First-principles data

| compound | system | theory | energy of the S = 1 state relative to the S = 0 state [kJ/mol] |
|---|---|---|---|
| gaseous Ir(C7H9O2)3 (C7H9O2 has SMILES CC(=O)C1=C([O-])CCC1) | from the crystal with space group P21/c, 4 formula units per primitive cell, hypothetical packing copied from the Al analogue | r2SCAN on an unrelaxed geometry taken from a crystal | 204 |